Simulation summary

With HSE06, we obtain for cubic RbTlCu2H4 (F-43m) (lattice parameters set to RbKCu2H4 values) a mean distance to the nearest neighbour of 2.063 Å and a mean distance from the Tl site to its 20 nearest neighbours of 3.272 Å.

With SCAN+rVV10, we obtain for cubic perovskite potassium manganese chloride a net magnetic moment of 0.00 μB/atom.

Calculations on tetragonal WCo4Al3 (I4/mmm) with PBEsol yield a transverse speed of sound in a polycrystal of 3.517 km/s and an elastic Debye temperature of 511.0 K.

With MS2, we obtain for orthorhombic PtAuPb2 (Pmma) (remark: doubtful: it includes the strain energy of another functional's geometry) an energy relative to the P-3m1 structure of 47.06 meV/atom.